Crystal  System  Method  Remark  Loss of infrared intensity per cell, expressed as that of a single line of equal height [km/mol]
4H-SiC(0001), with one OH on each top Si atom  loss peak (mostly the O-H stretch of hydrogen-bonded OH bonded to Si) in the infrared difference spectrum (after less before, reacting groups only, field normal to the surface, 20 cm-1 line width) of the step O-H* + SiMe3(NMe2) → O-SiMe3* + HNMe2, 1.0 nm² cell  r2SCAN+rVV10  not checked against measurements; an idealized termination; the product may have lower forms  32
(0001) face of beta-Si3N4 carrying 6.0 NH2 sites and 6.0 NH sites per nm²  loss peak (mostly the N-H stretch of hydrogen-bonded NH2 bonded to two Si; the higher in wavenumber of 2 such) in the infrared difference spectrum (after less before, reacting groups only, field normal to the surface, 20 cm-1 line width) of the step N-MoCl4* + NH3 → N-MoCl3(NH2)* + HCl (earlier: MoCl5 binds at N-H and loses Cl as HCl; one surface proton had also moved), 1.5 nm² surface cell  r2SCAN+rVV10  not checked against measurements; the product may have lower forms  93
hydroxylated α-Al2O3(0001), with 15.3 bridging OH per nm²  loss peak (mostly the bend of OH bonded to two Al and Hf) in the infrared difference spectrum (after less before, reacting groups only, field normal to the surface, 20 cm-1 line width) of the step O-HfCl3* + H2O → O-HfCl2(OH)* + HCl (earlier: HfCl4 binds at O-H and loses Cl as HCl), 1.4 nm² cell  r2SCAN+rVV10  not checked against measurements; the product may have lower forms  48
H-covered Si(110)  loss peak (mostly the Ge-H stretch of GeH bonded to three Si) in the infrared difference spectrum (after less before, reacting groups only, field normal to the surface, 20 cm-1 line width) of the step H* + H* → H2(g) (at two bonded surface atoms (Si-H and Ge-H)), 1.3 nm² cell  r2SCAN+rVV10  not checked against measurements; this method's intensities are noisy on Si and Ge, and weak ones by twofold or more; the product may have lower forms  14
amorphous SiO2 with 4.1 OH per nm²  loss peak (mostly the O-H stretch of OH bonded to Si) in the infrared difference spectrum (after less before, reacting groups only, field normal to the surface, 20 cm-1 line width) of the step O-H* + HfCl4 → O-HfCl3* + HCl, 1.5 nm² cell  r2SCAN+rVV10  not checked against measurements; one small patch, and a learned potential made the glass; the product may have lower forms  110
Ge(100)-(2×1):H with one H bonded to each Ge of every dimer  loss peak (mostly the Ge-H stretch of GeH bonded to three Ge) in the infrared difference spectrum (after less before, reacting groups only, field normal to the surface, 20 cm-1 line width) of the step Ge-H* + HfCl4 → Ge-HfCl3* + HCl, 1.3 nm² surface cell  r2SCAN+rVV10  not checked against measurements; this method's intensities are noisy on Si and Ge, and weak ones by twofold or more; the product may have lower forms  56
hydroxylated monoclinic HfO2(-111), with 2.3 terminal OH and 2.3 bridging OH per nm²  loss peak (mostly the O-H stretch of OH bonded to two Hf) in the infrared difference spectrum (after less before, reacting groups only, field normal to the surface, 20 cm-1 line width) of the step O-H* + O-HfCl3* → (O)2HfCl2* + HCl (earlier: HfCl4 binds at O-H and loses Cl as HCl), 1.3 nm² cell  r2SCAN+rVV10  not checked against measurements; the product may have lower forms  1.9
bare Ru(0001)  loss peak (mostly the C-H stretch of CH2 bonded to C and three Ru; the higher in wavenumber of 2 such) in the infrared difference spectrum (after less before, reacting groups only, field normal to the surface, 20 cm-1 line width) of the step Et* + H* → C2H6 (earlier: C2H6 dissociates at a bond to H), 1.0 nm² cell  r2SCAN+rVV10  not checked against measurements; the product may have lower forms  2.9